First-principles data

* hydroxylated wurtzite ZnO(10-10) with 3.0 on-top OH, 3.0 μ-OH and 3.0 H2O per square nanometre, surface Zn atom (bonded to 4 O, and to O of the adsorbate; 1.4 Å below the adsorbate-free surface's top heavy atom) beside reacted acetic acid (split into C2H3O2 (on Zn) and H (on O)), coverage 0.75 per nm²: PBEsol ΔSCF on r2SCAN+rVV10 geometries (remark: other products may be lower) core-level Zn 2p3/2 binding-energy shift (relative to the substrate's own line) 0.38 eV